{"formula": "PtTeSe4", "sg": "C2/m", "case": "sheet, 1 layer", "xc": "r2SCAN+D3(BJ)", "formation energy [eV per atom]": -0.1}